* adsorbate-free Mo(110), F atom (bonded to Mo, and to Mo of the surface; F-Mo 2.14 Å, F-surface Mo 2.03 Å; one of 2 alike) of intact adsorbed MoF6, at a coverage of 0.89/nm²: PBEsol ΔSCF on r2SCAN+rVV10 geometries (remark: not checked against measurements; at best metastable, as a reacted form is lower) chemical shift of the fluorine 1s binding energy relative to fluorine bonded to molybdenum in MoF₆ vapour, corrected by adding the work function of the adsorbate-free surface -3.98 eV
* clean tungsten (110) surface, reaction Mo(NtBu)2(NMe2)2 → Mo(NtBu)(NMe2)2* + NtBu* (Mo(NtBu)2(NMe2)2 = bis(tert-butylimido)bis(dimethylamido)molybdenum) at a full inhibitor layer of trimethoxy(propyl)silane (bound by Si(nPr)(OMe)3 → SiC5H13O2* + CH2O* + ½ H2; 2.0 per nm²), less one molecule per cell,, 1.48 nm² supercell: r2SCAN+rVV10 (remark: not checked against measurements; a higher saddle may lie on the way; the reference layer relaxed to a lower form) ETS relative to the separated reactants -0.19 eV, Ea from the adsorbed state 1.76 eV, TS energy on the inhibited surface relative to that on the uninhibited surface, each at its best site 4.99 eV
* neodymium-doped wurtzite GaN (25% of cation sites), relaxed lattice parameters and positions (zero stress), one Ga₃₆Nd₁₂N₄₈ SQS, no configurational averaging: r2SCAN+rVV10 (remark: not checked against measurements) ε11^S (static, ⊥ c) 12.65, low-frequency dielectric constant for E ∥ c, clamped cell 14.82
* a single Mo adatom on bare WC(0001), ending in W: rev-vdW-DF2 (remark: the same calculation in r2SCAN+rVV10 missed its lab check on barriers) hopping barrier along the easiest diffusion direction 0.467 eV
* reaction Al(CH3)3* → Al(CH3)2* + CH3* on Al/Ni-terminated NiAl(110) precovered with 8.5 CO per nm², surface cell area 0.94 nm²: optB88-vdW//rev-vdW-DF2 (remark: this method puts whole depositions too far uphill; it may split as it lands) reaction energy at infinite separation of the adsorbed species -0.12 eV
* low-density amorphous structure of InGaZnO₄ at 4.75 grams per cubic centimetre, O atom (bonded to 2 In and 1 Ga at 1.84 to 2.30 Å), no defects, quench #1: r2SCAN with semicore states (remark: such values missed their lab check; a learned potential made the glass; the sign means little, as η is near 1) ¹⁷O quadrupole coupling constant (C_Q) 4.22 MHz
* cluster of 4 Pt atoms on Ir(111), lowest-energy structure found, unreacted with the surface: DFT (PBEsol) (remark: the same calculation in r2SCAN+rVV10 missed its lab check; a larger cell may hold a lower, longer shape) energy per atom to break the cluster up completely into isolated adatoms on the surface 0.40 eV, energy required to detach a single atom from the cluster onto the bare surface as an isolated adatom 0.51 eV, E/atom above the bulk metal 0.62 eV, energy to split into supported clusters of 2 and 2 atoms 0.86 eV
* decomposition Al(CH₃)₂Br* → Al(CH₃)₂* + Br* over Al-terminated γ-TiAl(110): rev-vdW-DF2 (remark: this method missed its lab check; the top lies below the separated reactants or products) Ea from the adsorbed reactant 0.10 eV, TS energy vs. gas-phase reactant -1.25 eV
* CH₃C(O)O* → CH₂C(O)O* + H* on Rh(211): rev-vdW-DF2 dTS(C-H), breaking bond 1.54 Å, abs(ν_imag) at the TS, rigid slab 954 cm⁻¹, net Bader charge of the adsorbate at the transition state -0.64 e, change in forward activation energy on including zero-point energy -0.17 eV
* bare Cu(111), reaction MoCl5 → MoCl4* + Cl* at a full inhibitor layer of pyridine (bound by pyridine → C5H4N* + ½ H2; 4.7 per nm²), 1.48 nm² cell: optB88-vdW//r2SCAN+rVV10 (remark: not checked against measurements; from a constrained structure, not a true saddle; the adsorbed precursor is ionized, so this holds only at about one per cell; the inhibitors move aside, over an unknown barrier; the top may be a constrained point on the way into the layer) Ea from the adsorbed state 1.52 eV
* isolated NH₃ molecule on unsupported graphene with a V6 pore (one hexagon removed) lined by 6 O atoms in place of C: transition-state theory on r2SCAN+rVV10 (remark: not checked against measurements; rough, by a factor of ten or more; no tunnelling) common logarithm of the passage rate in s⁻¹ through one opening from gas at 1 bar and 25 °C 0.1, base-10 logarithm of the per-pore translocation prefactor in s⁻¹ from the gas phase at 1 bar and 25 °C 3.8, common logarithm of the passage rate in s⁻¹ through one opening from gas at 1 bar and 400 °C 3.2, base-10 logarithm of the per-pore translocation prefactor in s⁻¹ from the gas phase at 1 bar and 400 °C 4.8
* gas-phase fragmentation of the MoOBr₄⁻ anion to Br⁻ and neutral MoOBr₃: ωB97M-V//ωB97X-D3(BJ) (remark: not checked against measurements) dissociation energy (T = 0 K) 2.57 eV
* zinc-blende AsGa (F4̄3m, cubic), tungsten at an interstitial site: hybrid DFT (HSE06) (remark: a lower state may be missing; this method missed its lab check on levels) emission bandwidth at 300 K for electron capture by a center of charge +2 0.21 eV
* gas-phase dissociative electron attachment e⁻ + VO(OMe)2 → V(OMe)2 + O⁻: PBE0-D3(BJ)//ωB97X-D3(BJ) (remark: not checked against measurements) thermodynamic threshold energy at 0 K 4.31 eV
* one Ta atom on free-standing single-layer 1H-MoS₂ with 3 vacant S columns around one ring: r2SCAN+rVV10 (remark: this method missed its lab check) binding strength at the deepest site, measured from the isolated atom (positive if bound) 8.22 eV, energy at the penetration transition state, referenced to the free atom -5.92 eV, E_f at the lowest-energy site (μ_Ta = bulk Ta) 0.09 eV, formation energy of the pass-through transition state, referenced to bulk Ta 2.38 eV, most favorable site energy, adatom on the perfect sheet as reference -5.10 eV, energy relative to an adatom on the pristine sheet at the transition state for passing through -2.80 eV
* corundum (Al₂O₃), phosphorus at an interstitial site: r2SCAN with HSE06 band edges (remark: a lower state may be missing; not converged with the cell's size; the host's gap may be too narrow) trap level Et − Ev (+1/-1) 5.62 eV, trap depth Ec − Et (+1/-1) 2.49 eV, trap level Et − Ev (-1/-3) 7.07 eV, trap depth Ec − Et (-1/-3) 1.04 eV
* amorphous HfO₂ with 6.7×10¹⁴ OH/cm², reaction Ru(tmm)(CO)3 → Ru(tmm)(CO)2* + CO (Ru(tmm)(CO)3 = tricarbonyl(trimethylenemethane)ruthenium) at a full inhibitor layer of aniline (bound by aniline + OH* → C6H6N* + H2O; 4.2 per nm²), less one molecule per cell,, at a gas pressure of 10 Pa, in a 1.19 nm² simulation cell: transition-state theory on HSE06-D3(BJ)//r2SCAN+rVV10 (remark: not checked against measurements; from a constrained structure, not a true saddle; one patch of a glass that a learned potential made; with estimated vibrations) common logarithm of the net per-site reaction rate in s⁻¹ at 150 °C, competition from other reactions ignored -24.5, common logarithm of the net per-site reaction rate in s⁻¹ at 250 °C, competition from other reactions ignored -19.9, common logarithm of the net per-site reaction rate in s⁻¹ at 350 °C, competition from other reactions ignored -16.8
* non-crystalline In–Ga–Zn oxide with [In]:[Ga]:[Zn] = 3:1:1, Ga atom (bonded to 4 O at 1.84 to 1.90 Å), no defects, quench #4: HSE06 on r2SCAN geometries (remark: such values missed their lab check; a learned potential made the glass) ⁷¹Ga C_Q -15.4 MHz
* gas-phase dissociative ionization e⁻ + Hf(NHMe)4 → Hf(NHMe)3⁺ + NHMe + 2 e⁻: B2GP-PLYP-D3(BJ)//ωB97X-D3(BJ) (remark: not checked against measurements) thermodynamic threshold energy at 0 K 9.71 eV
* gaseous TiCl3I: PBE0-D3(BJ) dipole moment 0.46 D, highest occupied molecular orbital (HOMO) energy -8.39 eV, calculated HOMO-LUMO energy gap 4.71 eV, ZPE 13.6 kJ mol⁻¹, entropy at 298 K and standard pressure 380 J/(mol K), calculated harmonic wavenumber of the strongest IR absorption band 506 cm⁻¹
* tetragonal Al₃Zr (I4/mmm, tetragonal), antisite mixing between the sublattices, Strukturbericht D023, LRO S = 0.00 vs. 1 for complete order and 0 for random site occupancy: DFT (PBEsol) (remark: the lattice partly rebuilt itself on relaxing; a cell changed shape, which a film might not allow) ρ 4.00 g/cc, volume dilatation referred to a perfect lattice of as many sites (uncertain by no less than 0.5 percentage points) 4.8 %
* amorphous SiO₂ with a surface OH concentration of 4.1 × 10¹⁴ cm⁻², etch step (*O)3Si(OH) + HCOOH(g) → (*O)2Si(OCHO)(OH) + *OH (HCOOH breaking the Si-O back bond), Si site, reactant r(Si-O) = 1.59, 1.62, 1.64, 1.65 Å, rupture of the 1.62 Å bond, A_cell = 1.45 nm²: r2SCAN+rVV10 (remark: one patch of a glass that a learned potential made; one site of one small amorphous model; the saddle may be that of another motion; the surface is metastable, as it has a lower form) zero-point energy correction to the barrier relative to the adsorbed reactant -0.04 eV, change in zero-point energy from the separated reactants to the transition state 0.01 eV
* model 2 of the SiO₂/Si(001) interface, O atom (bonded to 2 Si at 1.57 to 1.81 Å with an angle of 158°; 2.2 Å from the defect's centre; 2.1 Å into the amorphous SiO2 from the interface) at interstitial H (charge -1; 3.8 Å into the amorphous SiO2 from the interface) in a stack: PBEsol ΔSCF on HSE06 geometries (remark: atoms' shifts narrowly missed their lab check; one small model of the interface) O 1s binding energy shift with respect to the same atom without the defect -2.53 eV, initial-state component of the O 1s CLS vs. the same atom in the defect-free cell -2.26 eV, final-state relaxation contribution to the O 1s BE shift vs. the same atom with no defect -0.27 eV
* vacant O site near the boundary between non-crystalline HfO₂ and non-crystalline InGaZn₄O₇, z = 0.6 Å into a-InGaZn₄O₇ (z = 0 at interface 1), bonding neighbors: 1 Ga, 1 Hf, 1 Zn: hybrid DFT (HSE06) (remark: one site in one model; one charge is only metastable; the glass itself may hold the carrier; a nearby site is lower; a lower state of another sort isn't counted; includes a wider rearrangement of the stack; not converged with the cell's size; a lower structure may be missing; this method missed its lab check; includes rebonding) ΔQ (+2/0) 31.7 amu^½ Å
* solid Al3(OMe)3Cl6, P21/c molecular crystal with 4 formula units in the primitive unit cell: rev-vdW-DF2 average Al-Cl bond distance 2.117 Å, average Al-O bond distance 1.825 Å, closest approach of chlorine and carbon atoms in different molecules 3.31 Å, closest approach of chlorine and hydrogen atoms in different molecules 2.84 Å, closest approach of chlorine atoms in different molecules 3.59 Å, closest approach of chlorine and aluminum atoms in different molecules 3.81 Å
* S substituting for Mo at the coincidence interface of tetragonal MoSi2(110) with two sheets of graphene, 0.71 nm² per solute atom, 4:13 coincidence of surface unit cells, 13.9° in-plane rotation, strain in graphene of 2.1% and 1.8%: rev-vdW-DF2 (remark: not checked against measurements; an idealized interface, with no sites tried inside the graphene; the solute relaxes over 1 Å off that site) segregation energy at the most stable site, relative to a substitutional site in bulk MoSi₂ (negative = favorable segregation) -4.35 eV
* 3-atom platinum nucleus on clean θ-TaN(0001) (Ta-terminated), lowest-energy structure found, unreacted with the surface: DFT (PBEsol) (remark: the same calculation in r2SCAN+rVV10 missed its lab check; the program warned about an electronic state) mean adsorption energy per atom relative to free atoms (positive = exothermic) 7.71 eV
* aqueous conversion of [Zr(OH)4(H2O)2] (distorted octahedral, singlet) to [Zr(OH)4(H2O)3] (capped octahedral, singlet), water gained or lost referenced to the liquid: PBE0-D3(BJ)/SMD//B3LYP-D4 with no outer waters (remark: not checked against measurements) change in standard Gibbs free energy at 25 °C 32.0 kJ mol⁻¹
* aqueous half-reaction [Co(OH)4(H2O)2]⁻ + e⁻ ⇌ [Co(OH)4]²⁻ + 2 H2O: ωB97M-V/SMD//B3LYP-D4 with no outer waters and a literature proton hydration energy (remark: this method missed its lab check; the method's mean absolute error on like measurements is 0.49 V) standard reduction potential vs. SHE 0.80 V
* gaseous Zr(NEtMe)2, name: bis(ethylmethylamido)zirconium: ωB97M-V without VV10//ωB97X-D3(BJ) (remark: a ground state's spin is unsure; spin-contaminated) dipole moment 0.43 D
* gas-phase ligand exchange between TiBr₄ and SiH₂Cl₂ to form TiHBr₃ and SiHBrCl₂: PBE0-D3(BJ)//ωB97X-D3(BJ) (remark: not checked against measurements; part of the path wasn't followed, so the barrier may be higher) enthalpy change from the separated reactants to the singlet activated complex at 298 K 94.0 kJ mol⁻¹
* gaseous MoH(CO)⁻, anion of: carbonylhydridomolybdenum: ωB97M-V//ωB97X-D3(BJ) (remark: a ground state's spin is unsure) ground-state spin multiplicity (2S + 1) 5